First-principles data

* Rh8Sn [I4/mmm], (001) surface, 7.7 Å film: r2SCAN meta-GGA surface formation energy 2.29 J m-2
* ordered Ba₀.₂Sr₀.₈O [C2/m], (010) surface plane, film thickness 3.7 Å: rigid-ion Morse (force field) surface formation energy 1.00 J m-2
* Al₃ZnSr₂ [Cm], (010) surface plane, film thickness 4.7 Å: r2SCAN meta-GGA surface formation energy 0.87 J m-2
* Ga₃Ni₂Ru [P4/mmm], (110) surface plane, film thickness 8.5 Å: r2SCAN meta-GGA surface formation energy 1.36 J m-2
* CoRu₂Mn₃As₃ [Amm2], (010) surface plane, film thickness 5.5 Å: r2SCAN meta-GGA surface formation energy 1.54 J m-2
* TlKSe₂ [I4/mcm], (101) surface plane, film thickness 13.2 Å: DFT-LDA (remark: doubtful: it includes the strain energy of another functional's geometry) surface formation energy 0.43 J m-2
* TaNb4 [I4/m], (001) surface, 8.2 Å film: r2SCAN+D3(BJ)-ATM surface formation energy 2.75 J m-2
* Sc3Se [Cmcm], (001) surface, 8.5 Å film: r2SCAN meta-GGA surface formation energy 1.50 J m-2
* Y₃Ca [P6̄m2], (112̄0) surface plane, film thickness 5.4 Å: DFT (PBEsol) surface formation energy 0.95 J m-2
* BaPt4Si4 [I4/m], (100) surface, 16.9 Å film: HSE06 hybrid DFT (remark: doubtful: it includes the strain energy of another functional's geometry) surface formation energy 1.30 J m-2
* LaGa2Si2 [P-3m1], (10-11) surface, 13.0 Å film: r2SCAN meta-GGA surface formation energy 1.00 J m-2
* NiTiSc [Pnma], (001) surface plane, film thickness 3.7 Å: HSE06 hybrid DFT (remark: doubtful: it includes the strain energy of another functional's geometry) surface formation energy 1.75 J m-2
* ThCs₂I₆ [P3̄m1], (101̄0) surface plane, film thickness 7.2 Å: PET-MAD-S 1.6+D3(BJ) (machine-learned potential) surface formation energy 0.15 J m-2
* Al₂Ag₂Co [R3m], (112̄0) surface plane, film thickness 7.0 Å: r2SCAN meta-GGA surface formation energy 1.08 J m-2
* ZnIrCa₄ [C2/c], (001) surface plane, film thickness 8.2 Å: HSE06 hybrid DFT (remark: doubtful: it includes the strain energy of another functional's geometry) surface formation energy 0.76 J m-2
* InK₃Br₄ [I4/mmm], (100) surface plane, film thickness 16.3 Å: r2SCAN+D3(BJ)-ATM surface formation energy 0.17 J m-2
* Pt₂ScSi [Cmcm], (010) surface plane, film thickness 9.8 Å: vdW-DF-cx (remark: doubtful: it includes the strain energy of another functional's geometry) surface formation energy 2.34 J m-2
* ThLi₂K₂S₄ [C2/m], (010) surface plane, film thickness 6.2 Å: DFT (PBEsol) surface formation energy 0.75 J m-2
* VBa₂S₄ [I4/mmm], (100) surface plane, film thickness 11.5 Å: MACE-MPA-0 (machine-learned potential) surface formation energy 0.43 J m-2
* Pt₂MoSi₂Ge [Pmc2₁], (110) surface plane, film thickness 9.8 Å: r2SCAN+D3(BJ)-ATM+SOC (remark: doubtful: it includes the strain energy of another functional's geometry) surface formation energy 2.13 J m-2
* ZnSr [Pnma], (001) surface plane, film thickness 9.3 Å: r2SCAN+D3(BJ)-ATM surface formation energy 0.64 J m-2
* PbSnSSe [P21/m], (010) surface, 4.2 Å film: DFT-LDA (remark: doubtful: it includes the strain energy of another functional's geometry) surface formation energy 0.31 J m-2
* MgHg2Se3 [Imm2], (100) surface, 6.5 Å film: r2SCAN+SOC (remark: doubtful: it includes the strain energy of another functional's geometry) surface formation energy 0.32 J m-2
* GaCoSc₂ [Fm3̄m], (110) surface plane, film thickness 6.8 Å: r2SCAN meta-GGA (remark: not the ground state; doubtful: it includes the strain energy of another functional's geometry) surface formation energy 1.56 J m-2
* NiPd₂Te₂ [Ibam], (010) surface plane, film thickness 5.6 Å: DFT (PBEsol) surface formation energy 0.36 J m-2
* AgNiMg₂ [Fm3̄m], (110) surface plane, film thickness 8.9 Å: DFT-LDA (remark: doubtful: it includes the strain energy of another functional's geometry) surface formation energy 1.20 J m-2
* In₅Sr [P6/mmm], (101̄0) surface plane, film thickness 4.5 Å: DFT-LDA (remark: doubtful: it includes the strain energy of another functional's geometry) surface formation energy 0.76 J m-2
* SnPb₃S₂Se₂ [P4/mmm], (110) surface plane, film thickness 14.9 Å: DFT (PBEsol) surface formation energy 0.28 J m-2
* TaNbGe [Pnma], (001) surface, 8.4 Å film: HSE06 hybrid DFT (remark: doubtful: it includes the strain energy of another functional's geometry) surface formation energy 2.45 J m-2
* ZnMoNb₂ [P4/mmm], (110) surface plane, film thickness 4.6 Å: PET-OMat-S (machine-learned potential) surface formation energy 1.94 J m-2
* Bi₃SnAu₃ [R3̄], (0001) surface plane, film thickness 11.3 Å: HSE06 hybrid DFT (remark: doubtful: it includes the strain energy of another functional's geometry) surface formation energy 0.23 J m-2
* AuTa₈ [I4/mmm], (110) surface plane, film thickness 20.4 Å: r2SCAN meta-GGA surface formation energy 3.01 J m-2